According to PBEsol, a fluorine substitutional on oxygen (site 4 of 4) in monoclinic LuO₈Ta₂Y (space group C2, no. 5) (12.5% F doping) has a net spin moment of the cell of 1 μB and a largest spin moment on one atom of 0.403 μB.
At the r²SCAN level, a neutral vacancy on the antimony sublattice in triclinic FrO₃Sb (space group P1̄, no. 2) (30-site supercell) (remark: doubtful: the cell isn't fully relaxed) shows a net spin moment of the cell of 5 μB and a largest spin moment on one atom of 0.738 μB.
According to PET-OMat-S (machine-learned potential), Mn2Fe2Co (space group Fmmm) has a bulk modulus of 151 GPa.
At the PBEsol+DMFT level, rhombohedral CoN₄Ti₁₂Zn₁₁ (space group R3̄m, no. 166) shows a largest lasting moment of a d shell in the paramagnet of 0.249 μB and a largest instantaneous moment of a d shell of 1.639 μB.
According to PBEsol, hexagonal ScTe (space group P6₃/mmc, no. 194) has a density of states within about 0.4 eV of the Fermi level of 0.618 states/eV per atom.
At the PBEsol+D3(BJ) level, a 2D slab of trigonal Al₂Mg₂Se₃Te₂ (space group P3̄m1, no. 164) (layer number N = 1) shows an ionization potential of 5.06 eV.
At the r2SCAN+rVV10 level, a ruthenium substitutional on palladium in delafossite CoO₂Pd (1 of 7 replaced) (remark: doubtful: differences from other cells or methods may come from unequal k-meshes, smearings or other settings) shows a largest spin moment on one atom of 1.378 μB.
According to LDA, tetragonal AuRu₄Sc₅(110) (space group P4/mmm, no. 123) (thickness t = 9.1 Å) has a calculated band gap of 0.00 eV.
According to r2SCAN+rVV10, a phosphorus substitutional on oxygen in monoclinic F₅H₂K₂MnO (space group P2₁/m, no. 11) (1 of 4 replaced) (remark: not the ground state) has a net spin moment of the cell of 17 μB and a largest spin moment on one atom of 3.426 μB.
At the HSE06 level, orthorhombic Br₁₂Ca₂HfTh (space group Pmm2, no. 25) shows a calculated band gap of 2.27 eV.
At the PET-OMat-S (machine-learned potential) level, a zirconium substitutional on titanium in tetragonal AuTi₂V (space group P4₂/mmc, no. 131) (1 of 16 replaced) shows a substitution energy of 0.32 eV.
At the PBEsol+D3(BJ) level, Ag2AlBSe4 (space group I-4) shows a calculated band gap of 1.25 eV.
According to PET-OMat-S (machine-learned potential), a neutral Ti vacancy (8-fold site) in Ti3TaRu2 (space group P4/mmm) (24-atom cell, from the pure elements) has a defect formation energy of 3.79 eV.
According to PBEsol+DMFT, a neutral vacancy on the carbon sublattice (site 3 of 3) in monoclinic C₃CsN₃NiS₃ (space group P2₁/c, no. 14) (44-site supercell) has a largest lasting moment of a d shell in the paramagnet of 1.799 μB and a largest instantaneous moment of a d shell of 1.868 μB.
According to rVV10, monoclinic MgSn₅Te₆(010) (space group C2/m, no. 12) (thickness t = 13.2 Å) has an ionization potential of 4.63 eV.
At the PBEsol level, WMoGe4 (space group Cmmm) shows a density of states within about 0.4 eV of the Fermi level of 0.258 states/eV per atom.